C$_{2}$GePb$_{3}$(11-20) surface in P3m1, 4.0-Å-thick slab by PBE → average nearest-neighbour interatomic distance 2.312 Å, film thickness (nucleus to nucleus) 3.368 Å, minimum atomic pair distance r$_{min}$ 2.201 Å
AlN in F-43m, (110) surface, 9.3 Å film by r²SCAN → average nearest-neighbour interatomic distance 1.840 Å, film thickness (nucleus to nucleus) 7.683 Å, minimum atomic pair distance r$_{min}$ 1.779 Å
ordered ZnS$_{0.5}$Se$_{0.5}$(010) surface in Pmc2$_{1}$, 6.7-Å-thick slab by PBEsol → average nearest-neighbour interatomic distance 2.329 Å, film thickness (nucleus to nucleus) 4.899 Å, minimum atomic pair distance r$_{min}$ 2.298 Å
NbO$_{4}$V(100) surface in Imm2, 6.0-Å-thick slab by PBE → average nearest-neighbour interatomic distance 1.845 Å, film thickness (nucleus to nucleus) 5.229 Å, minimum atomic pair distance r$_{min}$ 1.817 Å